Relaxed structures from a DFT study of the gas-phase protolysis BF(CH3)2 + HF → BF2CH3 + CH4

They can include metastable forms and fragments. Learned potentials proposed many of the starting structures.

A free molecule (1 B, 2 C, 1 F and 6 H atoms, singlet), relaxed in ωB97X-D3(BJ):
10
pbc="F F F"
C 0.28 -0.631 -1.219
H 1.118 -0.485 -1.916
H -0.646 -0.602 -1.823
H 0.336 -1.637 -0.778
B 0.182 0.508 -0.142
C -0.387 0.329 1.31
H -0.713 1.274 1.77
H -1.209 -0.404 1.351
H 0.422 -0.083 1.942
F 0.617 1.731 -0.496
